At the PBE level, the (010) facet of ordered NbAs<sub>0.5</sub>P<sub>0.5</sub> (Pc) (4.8 Å thick film) shows a work function Φ of 4.6 eV.